* reaction cyclo[C(CH3)CH2CHCHCHCH]* → PhMe* + H* on Mo(110): harmonic transition-state theory on optB88-vdW//rev-vdW-DF2 (remark: the same calculation in rev-vdW-DF2 missed its lab check on barriers) log10(k_1/s⁻¹), forward step, T = 200 °C 12.8, log10(k_1/s⁻¹), forward step, T = 300 °C 12.8, log10(k_1/s⁻¹), forward step, T = 400 °C 12.9, log10 of the reverse rate coefficient in s⁻¹ per surface site at 300 °C, for unit coverages of the reacting species 3.8
* the reaction cyclo[C(CH(CH3)2)CH2CH2CH(CH3)CH2CH2]* → cyclo[C(CH(CH3)2)CH2CH2CH(CH3)CH2CH]* + H* on Ru(0001): harmonic transition-state theory on RPBE//rev-vdW-DF2 log10(k_1/s⁻¹), forward step, T = 200 °C 8.9, log10(k_1/s⁻¹), forward step, T = 300 °C 9.7, log10(k_1/s⁻¹), forward step, T = 400 °C 10.2, log10 of the reverse rate coefficient in s⁻¹ per surface site at 300 °C, for unit coverages of the reacting species 1.7
* the reaction dmap* → CH3N(CH3)CH2C(CH3)O* + H* on Cu(111), dmap: 1-dimethylamino-2-propoxide: harmonic transition-state theory on r2SCAN+rVV10//rev-vdW-DF2 (remark: the same calculation in rev-vdW-DF2 missed its lab check on barriers) log10(k_1/s⁻¹), forward step, T = 200 °C 1.7, log10(k_1/s⁻¹), forward step, T = 300 °C 3.8, log10(k_1/s⁻¹), forward step, T = 400 °C 5.3, log10 of the reverse rate coefficient in s⁻¹ per surface site at 300 °C, for unit coverages of the reacting species 8.0
* the reaction CC(O)CHC(C)O* → CC(O)CHCO* + C* on Rh(211): harmonic transition-state theory on r2SCAN+rVV10//rev-vdW-DF2 (remark: the same calculation in rev-vdW-DF2 missed its lab check on barriers; a much lower path may exist; the slab's lower magnetic state isn't used) log10(k_1/s⁻¹), forward step, T = 200 °C -3.0, log10(k_1/s⁻¹), forward step, T = 300 °C 0.1, log10(k_1/s⁻¹), forward step, T = 400 °C 2.3, log10 of the reverse rate coefficient in s⁻¹ per surface site at 300 °C, for unit coverages of the reacting species -2.0
* cyclo[CH(SiI3)CHCHCHCH](a) → Cp(a) + SiI3(a) step on a CoSi(100) slab with mixed Co–Si termination: harmonic transition-state theory on rev-vdW-DF2 (remark: this method missed its lab check on barriers) log10(k_1/s⁻¹), forward step, T = 200 °C 7.3, log10(k_1/s⁻¹), forward step, T = 300 °C 8.4, log10(k_1/s⁻¹), forward step, T = 400 °C 9.2, log10 of the reverse rate coefficient in s⁻¹ per surface site at 300 °C, for unit coverages of the reacting species -4.3, log10 of the reactive sticking probability at 300 °C 0.0
* elementary step AlHF* + * → AlH* + F* on RuAl(100) with Al termination: harmonic transition-state theory on rev-vdW-DF2 (remark: this method missed its lab check on barriers) log10(k_1/s⁻¹), forward step, T = 200 °C 7.0, log10(k_1/s⁻¹), forward step, T = 300 °C 8.0, log10(k_1/s⁻¹), forward step, T = 400 °C 8.8, log10 of the reverse rate coefficient in s⁻¹ per surface site at 300 °C, for unit coverages of the reacting species 9.9
* formation of cyclo[CCHCHCHCH]* and H* from a chemisorbed Cp ligand on Ir(211): harmonic transition-state theory on r2SCAN+rVV10//rev-vdW-DF2 (remark: the same calculation in rev-vdW-DF2 missed its lab check on barriers) log10(k_1/s⁻¹), forward step, T = 200 °C 3.8, log10(k_1/s⁻¹), forward step, T = 300 °C 5.5, log10(k_1/s⁻¹), forward step, T = 400 °C 6.7, log10 of the reverse rate coefficient in s⁻¹ per surface site at 300 °C, for unit coverages of the reacting species 3.1
* the reaction TiCl4* + Si* → TiCl3* + SiCl* on Si-terminated C54-TiSi2(111): harmonic transition-state theory on r2SCAN+rVV10//rev-vdW-DF2 (remark: the same calculation in rev-vdW-DF2 missed its lab check on barriers; the surface itself rearranges) log10 k_fwd (s⁻¹ per site, unit coverages) at 200 °C 6.7, log10 k_fwd (s⁻¹ per site, unit coverages) at 300 °C 7.7, log10 k_fwd (s⁻¹ per site, unit coverages) at 400 °C 8.4
* the reaction Mo(N(CH3)2)* → Mo(CH3NCH2)* + H* on Si-terminated Mo5Si3(110): harmonic transition-state theory on RPBE//rev-vdW-DF2 (remark: the barrier may be too low, as DFT didn't follow the whole path) log10(k_1/s⁻¹), forward step, T = 200 °C 4.5, log10(k_1/s⁻¹), forward step, T = 300 °C 5.9, log10(k_1/s⁻¹), forward step, T = 400 °C 7.0, log10 of the reverse rate coefficient in s⁻¹ per surface site at 300 °C, for unit coverages of the reacting species 12.5
* reaction Mo((CH3)3CN)2(N(CH3)2)* → Mo((CH3)3CN)2* + N(CH3)2* on Mo/N-terminated β-Mo2N(001): harmonic transition-state theory on rev-vdW-DF2 (remark: this method missed its lab check on barriers; the program warned about an electronic state) log10(k_1/s⁻¹), forward step, T = 200 °C 6.7, log10(k_1/s⁻¹), forward step, T = 300 °C 7.9, log10(k_1/s⁻¹), forward step, T = 400 °C 8.8, log10 of the reverse rate coefficient in s⁻¹ per surface site at 300 °C, for unit coverages of the reacting species 5.8
* splitting of adsorbed CH3N into adsorbed CH3 and one nitrogen adatom on the silicon-terminated (210) face of HfSi (axis lengths b < c < a): harmonic transition-state theory on RPBE//rev-vdW-DF2 log10(k_1/s⁻¹), forward step, T = 200 °C -4.1, log10(k_1/s⁻¹), forward step, T = 300 °C -1.0, log10(k_1/s⁻¹), forward step, T = 400 °C 1.2, log10 of the reverse rate coefficient in s⁻¹ per surface site at 300 °C, for unit coverages of the reacting species 2.2
* elementary step CH3CHCHN(CH2)CH2* + * → CH2CHCHN(CH2)CH2* + H* on NiSi2(111) with Si termination: harmonic transition-state theory on optB88-vdW//rev-vdW-DF2 (remark: the same calculation in rev-vdW-DF2 missed its lab check on barriers) log10(k_1/s⁻¹), forward step, T = 200 °C 1.8, log10(k_1/s⁻¹), forward step, T = 300 °C 3.7, log10(k_1/s⁻¹), forward step, T = 400 °C 5.1, log10 of the reverse rate coefficient in s⁻¹ per surface site at 300 °C, for unit coverages of the reacting species 8.1
* the reaction SiH2CH3* → CH3* + SiH2* on Si-terminated PtSi(011) (axes b < a < c): harmonic transition-state theory on r2SCAN+rVV10//rev-vdW-DF2 (remark: the same calculation in rev-vdW-DF2 missed its lab check on barriers) log10(k_1/s⁻¹), forward step, T = 200 °C -0.4, log10(k_1/s⁻¹), forward step, T = 300 °C 1.8, log10(k_1/s⁻¹), forward step, T = 400 °C 3.3, log10 of the reverse rate coefficient in s⁻¹ per surface site at 300 °C, for unit coverages of the reacting species -1.7
* reaction AlH(Cp)* → Al(Cp)* + H* on Al-terminated γ-TiAl(110): harmonic transition-state theory on rev-vdW-DF2 (remark: this method missed its lab check on barriers) log10(k_1/s⁻¹), forward step, T = 200 °C 8.8, log10(k_1/s⁻¹), forward step, T = 300 °C 9.7, log10(k_1/s⁻¹), forward step, T = 400 °C 10.3, log10 of the reverse rate coefficient in s⁻¹ per surface site at 300 °C, for unit coverages of the reacting species 5.6
* the reaction Al(CH3CH(CH2)CH3)3* + ScCl3* → Al(CH3CH(CH2)CH3)3Cl* + ScCl2* on Al/Sc-terminated Al3Sc(111): harmonic transition-state theory on r2SCAN+rVV10//rev-vdW-DF2 (remark: the same calculation in rev-vdW-DF2 missed its lab check on barriers; only an estimate, as no saddle converged) log10 k_fwd (s⁻¹ per site, unit coverages) at 200 °C 0.1, log10 k_fwd (s⁻¹ per site, unit coverages) at 300 °C 2.2, log10 k_fwd (s⁻¹ per site, unit coverages) at 400 °C 3.6, log10 of the reverse rate coefficient in s⁻¹ per surface site at 300 °C, for unit coverages of the reacting species 12.2
* the reaction CoCl* + H* → Co* + HCl* on Co/Si-terminated CoSi2(110): harmonic transition-state theory on optB88-vdW//rev-vdW-DF2 (remark: the same calculation in rev-vdW-DF2 missed its lab check on barriers) log10 k_fwd (s⁻¹ per site, unit coverages) at 200 °C 6.0, log10 k_fwd (s⁻¹ per site, unit coverages) at 300 °C 7.3, log10 k_fwd (s⁻¹ per site, unit coverages) at 400 °C 8.1, log10 of the reverse rate coefficient in s⁻¹ per surface site at 300 °C, for unit coverages of the reacting species 11.0
* AlH2(CH3)(a) → AlH2(a) + CH3(a), θ-CuAl2(001), Al termination: harmonic transition-state theory on RPBE//rev-vdW-DF2 log10(k_1/s⁻¹), forward step, T = 200 °C 4.7, log10(k_1/s⁻¹), forward step, T = 300 °C 6.0, log10(k_1/s⁻¹), forward step, T = 400 °C 6.8, log10 of the reverse rate coefficient in s⁻¹ per surface site at 300 °C, for unit coverages of the reacting species 8.1, log10 of the reactive sticking probability at 300 °C 0.0
* the reaction Co(EtCp)2* → Co(EtCp)* + (EtCp)* on Al/Co-terminated CoAl(110): harmonic transition-state theory on RPBE//rev-vdW-DF2 (remark: DFT didn't follow the whole path; the reactant is unbound in this method, so this means little) log10(k_1/s⁻¹), forward step, T = 200 °C 2.5, log10(k_1/s⁻¹), forward step, T = 300 °C 4.4, log10(k_1/s⁻¹), forward step, T = 400 °C 5.7
* Al(C2H5)3* → Al(C2H5)2* + C2H5* on Al/Rh-terminated RhAl(110): harmonic transition-state theory on optB88-vdW//rev-vdW-DF2 (remark: the same calculation in rev-vdW-DF2 missed its lab check on barriers) log10(k_1/s⁻¹), forward step, T = 200 °C 9.5, log10(k_1/s⁻¹), forward step, T = 300 °C 10.0, log10(k_1/s⁻¹), forward step, T = 400 °C 10.4, log10 of the reverse rate coefficient in s⁻¹ per surface site at 300 °C, for unit coverages of the reacting species 8.7, log10 of the reactive sticking probability at 300 °C 0.0
* Ta(CH3O)2* → Ta(CH3O)* + CH3O* on the N-terminated ε-TaN(10-11) surface: harmonic transition-state theory on rev-vdW-DF2 (remark: this method missed its lab check on barriers) log10(k_1/s⁻¹), forward step, T = 200 °C 4.0, log10(k_1/s⁻¹), forward step, T = 300 °C 5.6, log10(k_1/s⁻¹), forward step, T = 400 °C 6.7, log10 of the reverse rate coefficient in s⁻¹ per surface site at 300 °C, for unit coverages of the reacting species 5.1
* reaction Mo(CH3NCH2)* → Mo* + CH3NCH2* on Si-terminated hexagonal MoSi2(10-11): harmonic transition-state theory on rev-vdW-DF2 (remark: this method missed its lab check on barriers; the surface itself rearranges) log10(k_1/s⁻¹), forward step, T = 200 °C 0.9, log10(k_1/s⁻¹), forward step, T = 300 °C 2.9, log10(k_1/s⁻¹), forward step, T = 400 °C 4.3, log10 of the reverse rate coefficient in s⁻¹ per surface site at 300 °C, for unit coverages of the reacting species 5.0
* loss of one H atom from adsorbed CH3CCH2N(CH3)CH3 to the Al/Ni-terminated NiAl(110) surface, leaving CH3CCHN(CH3)CH3* and H*: harmonic transition-state theory on optB88-vdW//rev-vdW-DF2 (remark: the same calculation in rev-vdW-DF2 missed its lab check on barriers) log10(k_1/s⁻¹), forward step, T = 200 °C 7.5, log10(k_1/s⁻¹), forward step, T = 300 °C 8.5, log10(k_1/s⁻¹), forward step, T = 400 °C 9.3, log10 of the reverse rate coefficient in s⁻¹ per surface site at 300 °C, for unit coverages of the reacting species 6.4
* loss of one Cl atom from adsorbed SiClI2 to the Ni/Si-terminated NiSi(111) surface, leaving SiI2* and Cl*: harmonic transition-state theory on r2SCAN+rVV10//rev-vdW-DF2 (remark: the same calculation in rev-vdW-DF2 missed its lab check on barriers) log10(k_1/s⁻¹), forward step, T = 200 °C 9.8, log10(k_1/s⁻¹), forward step, T = 300 °C 10.3, log10(k_1/s⁻¹), forward step, T = 400 °C 10.6
* elementary step MoOI4* + * → MoI4* + O* on Mo3Si(110) with Si termination: harmonic transition-state theory on r2SCAN+rVV10//rev-vdW-DF2 (remark: the same calculation in rev-vdW-DF2 missed its lab check on barriers) log10(k_1/s⁻¹), forward step, T = 200 °C 6.9, log10(k_1/s⁻¹), forward step, T = 300 °C 7.9, log10(k_1/s⁻¹), forward step, T = 400 °C 8.7, log10 of the reverse rate coefficient in s⁻¹ per surface site at 300 °C, for unit coverages of the reacting species 5.8, log10 of the reactive sticking probability at 300 °C 0.0